[r2SCAN meta-GGA] Ba1 Pd10 Y1 in Pmmm, #47: nearest neighbours (Pd–Pd) = 2.63 Å, nearest neighbours (Y–Pd) = 2.92 Å, nearest neighbours (Ba–Pd) = 3.19 Å
[r²SCAN+U+rVV10] C₄H₁₂Mo₅N₂O₁₆ in C2/c, #15: mean Bader basin volume (N) = 10.2 Å³, mean Bader basin volume (H) = 4.9 Å³, mean Bader basin volume (Mo) = 9.3 Å³, mean Bader basin volume (C) = 7.8 Å³, mean Bader basin volume (O) = 15.1 Å³